Calculated properties

Q: What does rev-vdW-DF2 give for the TS geometry for migration of atomic carbon into the Al3Ti(110) surface terminated by Al (1.4 × 10¹⁴ C atoms/cm², between the preferred subsurface site in the top 2.15 Å and the preferred site 2.15–5 Å deep) (remark: a whole plane shifted sideways, so it may depend on the slab's size)?
A: The vibrational frequency of C in the fixed host (lower of two modes across the path) is 346 cm⁻¹ and the vibrational frequency of C in the fixed host (higher of two modes across the path) is 797 cm⁻¹.